crystal, space group, system, method, remark, result
zinc-blende ZnPo(110) surface, -, 11.1 Å film, HISS, -, calculated band gap 1.64 eV
HfZrSi2C4, P3m1, -, HSE06, -, calculated band gap 1.47 eV
Ti3TaNb, -, "(110) film, about 10 Å thick (on the ordered crystal's own axes)", optB86b-vdW, -, electronic DOS in a window of about ±0.2 eV centered on the Fermi energy 1.626 states/eV per atom
Ag2In3Bi, Fmm2, "(110) surface, 9.9 Å film", PBEsol, -, electronic DOS in a window of about ±0.2 eV centered on the Fermi energy 0.425 states/eV per atom
Cd4Hg4S5Te3, Pm, "As substituting for Te (site 1 of 3), 1 in 6", HSE06, doubtful, total spin moment per cell 0.000 μ_B; largest single-site spin moment (m_max) 0.001 μ_B
Sn3Ge3Si2, R3m, "neutral Sn vacancy (next to 1 Ge and 3 Sn), 32-atom cell, from the pure elements", r2SCAN, -, defect formation energy 0.48 eV
Sc₄OsCl₄(001) surface, C2/c, 12.1 Å film, PBEsol, -, ionisation energy 3.38 eV
TiVO4, I41md, -, LDA+U, -, largest single-site spin moment (m_max) 0.999 μ_B
NaSrBi, -, "film, in (10-10) orientation,, about 7 Å thick (on the ordered crystal's own axes)", GW (G0W0 from r2SCAN), -, calculated band gap 0.92 eV
PtPdAuBi, F-43m, "neutral Pd vacancy, 32-atom cell, from the pure elements", HSE06, doubtful: it includes the strain energy of another functional's geometry, defect formation energy 0.40 eV
Rb2WBr6, Fm-3m, "(111) surface, 17.9 Å film", MS-PBEl, doubtful: it includes the strain energy of another functional's geometry, γ_surf 0.03 J m-2
Li₂BaMnV₂O₈, P-3, "neutral Li vacancy, 42-atom cell, from the pure elements", LDA, doubtful: it includes the strain energy of another functional's geometry, defect formation energy 3.06 eV
InGa₇P₈, Amm2, -, r2SCAN, -, lattice parameter a 7.797 angstrom; b-axis lattice constant 7.794 angstrom; unit cell dimension c 11.00 angstrom
YRu₂GeSi(100) surface, I4mm, 6.2 Å film, HSE06, -, electronic DOS in a window of about ±0.2 eV centered on the Fermi energy 0.442 states/eV per atom
In2AsSb, P4/nmm, -, mBEEF, doubtful, electronic DOS in a window of about ±0.2 eV centered on the Fermi energy 0.332 states/eV per atom
TiMo, Pmmn, -, LDA, -, electronic DOS in a window of about ±0.2 eV centered on the Fermi energy 0.997 states/eV per atom